| Formula | Symmetry | Case | Functional | Remark | Result |
|---|---|---|---|---|---|
| VNbSe4 | P-6m2 | -0.8% equibiaxial strain in (0001) | vdW-DF-cx | - | electronic DOS in a window of about ±0.2 eV centered on the Fermi energy 0.616 states/eV per atom; spin polarisation near the Fermi level -12.19 %; largest atomic spin magnetic moment 0.845 μB |
| Mg4CdZnO6 | P2/m | at 4 GPa | PBEsol | - | unit-cell edge length a 5.243 Å; lattice constant b 3.019 Å; length of lattice vector c 7.451 Å; mass per unit volume 5.224 g cm⁻³; average nearest-neighbour interatomic distance 2.100 Å; shortest Zn–neighbor distance in the first coordination shell 2.166 Å |
| MnPdPt2O6 | Cmmm | - | PBE+U | - | unit-cell edge length a 7.211 Å; lattice constant b 10.13 Å; length of lattice vector c 3.210 Å |
| boron phosphide | P-6m2 | - | PBE+D3(BJ) | - | electronic DOS in a window of about ±0.2 eV centered on the Fermi energy 0.296 states/eV per atom; mean carrier speed at the Fermi energy 15.26 10⁵ m/s; E − EWZ 1292 meV atom⁻¹ |
| WNbO4 | Cmmm | -1.5% strain along the [010] axis, no transverse cell relaxation | LDA | - | electronic DOS in a window of about ±0.2 eV centered on the Fermi energy 0.459 states/eV per atom; strain energy 5.314 meV atom⁻¹; uniaxial stress σ (positive in tension) -10.47 GPa |
| Mg3Hg5O8 | Pm | - | MACE-MPA-0 (machine-learned potential) | - | volume 16 A^3/atom |
| TiRuO4 | P2_1/c | - | PBE | - | shortest O–neighbor distance in the first coordination shell 1.986 Å; maximum first-shell bond length around oxygen 2.059 Å |
| hexagonal manganese telluride | - | - | PBE | not the ground state | total magnetic moment per atom 2.0 μB per atom |
| KNaNiF4 | Fmm2 | -1% equibiaxial strain in (001) | CHGNet 0.3.0 (machine-learned potential) | - | volume 14 A^3/atom |
| Ti5C2N3 | I4/mmm | -1.5% axial strain in the [001] direction | PBE | - | avg. transverse strain εT 0.280 % |
| GeSnSi4N8 | P1 | +2.4% axial strain in the [100] direction | GFN1-xTB (tight binding) | - | electron effective mass 0.73 m_0 |
| B1 cadmium oxide | - | - | PBE | - | C44 46.50 GPa |
| Sc3Al2InN6 | P31m | using the Ga3Al2InN6 cell parameters | PBEsol | - | average nearest-neighbour interatomic distance 1.908 Å; mean distance between the scandium site and the 4 closest atoms 1.997 Å |
| LiCrSi2O6 pyroxene | C2/c | magnetic ordering: ferromagnetic | PBE | - | ΔEf -2.5 eV/atom |
| Co6TiSiGe5 | P6mm | -0.75% uniaxial strain along [0001] | PBEsol | - | unit-cell edge length a 4.935 Å; length of lattice vector c 7.561 Å; mass per unit volume 8.256 g cm⁻³; average nearest-neighbour interatomic distance 2.395 Å; shortest Co–neighbor distance in the first coordination shell 2.360 Å; maximum first-shell bond length around cobalt 2.563 Å |
| InSbSe3 | R3m | - | rVV10 | - | ΔEf -0.4 eV/atom |